First-principles data

| crystal | system | method | remark | ¹⁷O quadrupole coupling constant (C_Q) [MHz] |
|---|---|---|---|---|
| amorphous InGaZnO4 (cooled at 3 K/ps) | O atom (bonded to 2 Ga and 1 Zn; 2.49 Å from the defect) at an O vacancy holding two H (charge +2; as one H on metal and a hydroxyl; the missing O was bonded to 3 Ga; nearest metals Ga at 1.6 Å, Ga at 2.1 Å, Ga at 2.7 Å, Ga at 2.9 Å and In at 3.4 Å) | LAK on r2SCAN geometries | such values missed their lab check; a learned potential made the glass; includes a lasting rearrangement of the glass | -4.09 |